First-principles data

formula, case, functional, remark, initial-state In 1s binding energy relative to the average for indium in the defect-free film [eV], initial-state chemical shift of the In 1s XPS binding energy from the same atom's defect-free value [eV]
amorphous In-Zn oxide (In:Zn = 2:1), "In atom (with a share of the trapped electrons; neighbours O at 2.09, 2.12 and 2.16 Å; nearest metal Zn at 3.31 Å; 3.99 Å from the defect) at interstitial H (charge -1; as a hydroxyl; nearest metals Zn at 2.1 Å, Zn at 2.4 Å, In at 2.7 Å, In at 2.8 Å and In at 2.9 Å)", r²SCAN, "not checked against measurements; a learned potential made the glass; it may ionize in a larger cell; metals trap two of the electrons, and in HSE06 such forms are almost never as stable as charge +1; without the cell's charged background, about 0.2 eV higher per unit of positive charge; with the core hole its sign may differ", 0.17, -0.14
amorphous indium-gallium oxide (1:5 In:Ga), "In atom (bonded to 6 O; to 5 O without the defect; 2.86 Å from the defect) at interstitial H (charge +1; as a hydroxyl; nearest metals Ga at 2.4 Å, Ga at 2.6 Å, Ga at 2.7 Å, In at 2.8 Å and In at 2.9 Å)", r²SCAN, "not checked against measurements; a learned potential made the glass; without the cell's charged background, about 0.2 eV higher per unit of positive charge; with the core hole its sign may differ", -0.03, -0.22
amorphous InGaZnO4 of low density (5.53 g/cm³), "In atom (bonded to 5 O; 3.33 Å from the defect) at interstitial H (charge +1; as a hydroxyl; nearest metals In at 2.7 Å, In at 2.8 Å, In at 3.0 Å, Ga at 3.2 Å and Ga at 3.3 Å)", r²SCAN, "not checked against measurements; a learned potential made the glass; includes a lasting rearrangement of the glass; without the cell's charged background, about 0.2 eV higher per unit of positive charge; with the core hole its sign may differ", -0.05, -0.01
amorphous-phase In₂O₃, "In atom (bonded to 6 O; 2.90 Å from the defect) at interstitial H (charge -1; as a hydroxyl; nearest metals In at 2.4 Å, In at 2.6 Å, In at 2.6 Å, In at 2.9 Å and In at 2.9 Å)", r²SCAN, "not checked against measurements; a learned potential made the glass; it may ionize in a larger cell; metals trap two of the electrons, and in HSE06 such forms are almost never as stable as charge +1; includes a lasting rearrangement of the glass; without the cell's charged background, about 0.2 eV higher per unit of positive charge; with the core hole its sign may differ", 0.39, 0.12
amorphous indium-zinc oxide (5:1 In:Zn), "In atom (bonded to 5 O; 3.81 Å from the defect) at an O vacancy (charge +2; the missing O was bonded to 3 In and 1 Zn; nearest metals In at 2.2 Å, In at 2.3 Å, Zn at 2.7 Å, In at 2.7 Å and In at 3.4 Å)", r²SCAN, "not checked against measurements; a learned potential made the glass; without the cell's charged background, about 0.2 eV higher per unit of positive charge; with the core hole its sign may differ", -0.21, -0.10
amorphous In-Ga oxide (In:Ga = 2:1), "In atom (bonded to 5 O; 3.68 Å from the defect) at an O vacancy holding one H (charge +1; as H on metal; the missing O was bonded to 2 In and 1 Ga; nearest metals In at 1.9 Å, Ga at 2.0 Å, In at 2.5 Å, In at 3.4 Å and In at 3.4 Å)", r²SCAN, "not checked against measurements; a learned potential made the glass; without the cell's charged background, about 0.2 eV higher per unit of positive charge; with the core hole its sign may differ", 0.07, 0.06
"amorphous mixed oxide of indium, gallium and zinc in the atomic proportions 4:1:1", "In atom (bonded to 5 O; to 6 O without the defect; 2.57 Å from the defect) at an O vacancy holding two H (charge +2; as one H on metal and a hydroxyl; the missing O was bonded to 4 In; nearest metals In at 2.1 Å, In at 2.3 Å, In at 2.5 Å, In at 2.6 Å and Ga at 3.3 Å)", r²SCAN, "not checked against measurements; a learned potential made the glass; without the cell's charged background, about 0.2 eV higher per unit of positive charge; with the core hole its sign may differ", 0.29, 0.52
amorphous In-Ga-Zn oxide (In:Ga:Zn = 1:3:2), "In atom (bonded to 5 O; 3.37 Å from the defect) at an O vacancy (charge 0; the missing O was bonded to 1 In and 2 Zn; nearest metals Zn at 1.8 Å, In at 1.8 Å, Zn at 1.8 Å, In at 3.4 Å and In at 3.4 Å)", r²SCAN, not checked against measurements; a learned potential made the glass; with the core hole its sign may differ, 0.09, 0.05
amorphous indium-zinc oxide (1:1 In:Zn), "In atom (bonded to 6 O; 3.96 Å from the defect) at interstitial H (charge -1; as H on metal; nearest metals Zn at 1.6 Å, Zn at 1.7 Å, In at 3.3 Å, Zn at 3.5 Å and In at 3.6 Å)", r²SCAN, "not checked against measurements; a learned potential made the glass; usually not the lowest form at this charge; without the cell's charged background, about 0.2 eV higher per unit of positive charge; with the core hole its sign may differ", 0.27, 0.16
"amorphous mixed oxide of indium, gallium and zinc in the atomic proportions 3:1:1", "In atom (with a share of the trapped electrons; neighbours O at 2.16, 2.18, 2.31 and 2.57 Å; nearest metal Zn at 2.68 Å; 2.62 Å from the defect) at an O vacancy holding one H (charge -1; as H on metal; the missing O was bonded to 2 In and 2 Zn; nearest metals Zn at 1.8 Å, Zn at 1.9 Å, In at 2.1 Å, In at 2.6 Å and Zn at 3.7 Å)", r²SCAN, "not checked against measurements; a learned potential made the glass; it may ionize in a larger cell; metals trap two of the electrons, and in HSE06 such forms are almost never as stable as charge +1; without the cell's charged background, about 0.2 eV higher per unit of positive charge; with the core hole its sign may differ", 0.17, 0.27
amorphous indium-zinc oxide (1:3 In:Zn), "In atom (bonded to 6 O; 3.78 Å from the defect) at an O vacancy (charge +2; the missing O was bonded to 1 In and 3 Zn; nearest metals Zn at 2.2 Å, Zn at 2.4 Å, Zn at 2.4 Å, In at 2.6 Å and Zn at 3.1 Å)", r²SCAN, "not checked against measurements; a learned potential made the glass; without the cell's charged background, about 0.2 eV higher per unit of positive charge; with the core hole its sign may differ", -0.20, -0.21
amorphous In-Ga-Zn oxide (In:Ga:Zn = 2:3:1), "In atom (bonded to 4 O and 1 H; to 6 O without the defect; 2.26 Å from the defect) at an O vacancy holding two H (charge +2; as one H on metal and a hydroxyl; the missing O was bonded to 2 In and 2 Ga; nearest metals Ga at 1.9 Å, Ga at 2.4 Å, In at 2.5 Å, In at 3.0 Å and In at 3.4 Å)", r²SCAN, "not checked against measurements; a learned potential made the glass; without the cell's charged background, about 0.2 eV higher per unit of positive charge; with the core hole its sign may differ", 0.39, 0.62
"amorphous mixed oxide of indium, gallium and zinc in the atomic proportions 5:1:6", "In atom (bonded to 5 O; 3.42 Å from the defect) at interstitial H (charge +1; as a hydroxyl; nearest metals In at 2.5 Å, In at 2.6 Å, In at 2.7 Å, Ga at 2.7 Å and Zn at 3.0 Å)", r²SCAN, "not checked against measurements; a learned potential made the glass; without the cell's charged background, about 0.2 eV higher per unit of positive charge; with the core hole its sign may differ", 0.25, 0.03
amorphous indium-zinc oxide (1:2 In:Zn), "In atom (bonded to 5 O; 3.20 Å from the defect) at an O vacancy holding one H (charge +1; as H on metal; the missing O was bonded to 5 Zn; nearest metals Zn at 1.9 Å, Zn at 2.0 Å, Zn at 2.1 Å, Zn at 2.4 Å and Zn at 2.5 Å)", r²SCAN, "not checked against measurements; a learned potential made the glass; without the cell's charged background, about 0.2 eV higher per unit of positive charge; with the core hole its sign may differ", -0.01, -0.03
"amorphous mixed oxide of indium, gallium and zinc in the atomic proportions 3:2:1", "In atom (bonded to 6 O; 2.60 Å from the defect) at interstitial H (charge -1; as a hydroxyl; nearest metals In at 2.6 Å, In at 2.6 Å, Ga at 2.7 Å, In at 2.7 Å and Ga at 3.0 Å)", r²SCAN, "not checked against measurements; a learned potential made the glass; it may ionize in a larger cell; metals trap two of the electrons, and in HSE06 such forms are almost never as stable as charge +1; without the cell's charged background, about 0.2 eV higher per unit of positive charge; with the core hole its sign may differ", -0.23, 0.04
"amorphous mixed oxide of indium, gallium and zinc in the atomic proportions 1:1:4", "In atom (bonded to 5 O; 3.76 Å from the defect) at an O vacancy with one H 3.4 Å away (charge -1; as H on metal; the missing O was bonded to 1 Ga and 2 Zn; the metals nearest to the vacant site are Zn at 1.6 Å, Zn at 1.7 Å, Zn at 2.1 Å, Zn at 2.2 Å and Zn at 3.3 Å)", r²SCAN, "not checked against measurements; a learned potential made the glass; it may ionize in a larger cell; metals trap two of the electrons, and in HSE06 such forms are almost never as stable as charge +1; includes a lasting rearrangement of the glass; without the cell's charged background, about 0.2 eV higher per unit of positive charge; with the core hole its sign may differ", 0.06, 0.01
amorphous indium-gallium oxide (1:1 In:Ga), "In atom (bonded to 6 O; to 5 O without the defect; 3.91 Å from the defect) at an O vacancy (charge +2; the missing O was bonded to 1 In and 2 Ga; nearest metals Ga at 1.8 Å, In at 1.9 Å, Ga at 2.9 Å, Ga at 3.2 Å and In at 3.7 Å)", r²SCAN, "not checked against measurements; a learned potential made the glass; without the cell's charged background, about 0.2 eV higher per unit of positive charge; with the core hole its sign may differ", 0.09, -0.32
amorphous In-Ga-Zn oxide (In:Ga:Zn = 10:1:1), "In atom (bonded to 6 O; 3.84 Å from the defect) at interstitial H (charge +1; as a hydroxyl; nearest metals In at 2.6 Å, Ga at 2.7 Å, In at 2.7 Å, In at 3.3 Å and In at 3.4 Å)", r²SCAN, "not checked against measurements; a learned potential made the glass; includes a lasting rearrangement of the glass; without the cell's charged background, about 0.2 eV higher per unit of positive charge; with the core hole its sign may differ", -0.36, 0.05
amorphous In-Ga oxide (In:Ga = 1:2), "In atom (bonded to 5 O; to 6 O without the defect; 2.37 Å from the defect) at an O vacancy (charge +2; the missing O was bonded to 3 In and 1 Ga; nearest metals Ga at 2.3 Å, In at 2.3 Å, In at 2.4 Å, In at 2.7 Å and Ga at 2.9 Å)", r²SCAN, "not checked against measurements; a learned potential made the glass; without the cell's charged background, about 0.2 eV higher per unit of positive charge; with the core hole its sign may differ", 0.45, 0.11
amorphous In-Ga-Zn oxide (In:Ga:Zn = 1:2:1), "In atom (bonded to 5 O; 3.01 Å from the defect) at interstitial H (charge -1; as H on metal; nearest metals Ga at 1.6 Å, Zn at 2.6 Å, Ga at 2.8 Å, Zn at 2.9 Å and In at 3.0 Å)", r²SCAN, "not checked against measurements; a learned potential made the glass; usually not the lowest form at this charge; includes a lasting rearrangement of the glass; without the cell's charged background, about 0.2 eV higher per unit of positive charge; with the core hole its sign may differ", 0.33, -0.12
amorphous indium-gallium oxide (3:1 In:Ga), "In atom (bonded to 5 O; to 6 O without the defect; 3.60 Å from the defect) at interstitial H (charge -1; as a hydroxyl; nearest metals In at 2.5 Å, In at 2.5 Å, In at 2.8 Å, In at 3.0 Å and In at 3.3 Å)", r²SCAN, "not checked against measurements; a learned potential made the glass; it may ionize in a larger cell; metals trap two of the electrons, and in HSE06 such forms are almost never as stable as charge +1; includes a lasting rearrangement of the glass; without the cell's charged background, about 0.2 eV higher per unit of positive charge; with the core hole its sign may differ", 0.22, 0.16
"amorphous mixed oxide of indium, gallium and zinc in the atomic proportions 5:1:3", "In atom (bonded to 5 O; 2.83 Å from the defect) at interstitial H (charge +1; as a hydroxyl; nearest metals In at 2.6 Å, In at 2.6 Å, In at 2.7 Å, In at 2.7 Å and In at 2.8 Å)", r²SCAN, "not checked against measurements; a learned potential made the glass; without the cell's charged background, about 0.2 eV higher per unit of positive charge; with the core hole its sign may differ", -0.25, 0.08
amorphous In-Ga-Zn oxide (In:Ga:Zn = 2:1:3), "In atom (bonded to 5 O; 3.96 Å from the defect) at interstitial H (charge -1; as H on metal; nearest metals Zn at 1.7 Å, In at 1.8 Å, Zn at 2.7 Å, Zn at 2.8 Å and Zn at 3.0 Å)", r²SCAN, "not checked against measurements; a learned potential made the glass; usually not the lowest form at this charge; includes a lasting rearrangement of the glass; without the cell's charged background, about 0.2 eV higher per unit of positive charge; with the core hole its sign may differ", -0.25, -0.07
amorphous In-Ga-Zn oxide (In:Ga:Zn = 1:3:6), "In atom (bonded to 5 O and 1 H; to 6 O without the defect; 2.09 Å from the defect) at an O vacancy holding two H (charge +2; as one H on metal and a hydroxyl; the missing O was bonded to 3 In and 1 Zn; nearest metals In at 2.2 Å, In at 2.4 Å, Zn at 2.5 Å, In at 3.1 Å and In at 3.2 Å)", r²SCAN, "not checked against measurements; a learned potential made the glass; without the cell's charged background, about 0.2 eV higher per unit of positive charge; with the core hole its sign may differ", 0.55, 0.53
"amorphous mixed oxide of indium, gallium and zinc in the atomic proportions 2:1:2", "In atom (bonded to 4 O; 3.58 Å from the defect) at an O vacancy with one H 2.2 Å away (charge -1; as H on metal; the missing O was bonded to 2 In and 1 Zn; the metals nearest to the vacant site are Zn at 1.7 Å, In at 2.0 Å, In at 2.4 Å, Zn at 2.9 Å and Ga at 3.5 Å)", r²SCAN, "not checked against measurements; a learned potential made the glass; metals trap two of the electrons, and in HSE06 such forms are almost never as stable as charge +1; without the cell's charged background, about 0.2 eV higher per unit of positive charge; with the core hole its sign may differ", 0.07, 0.39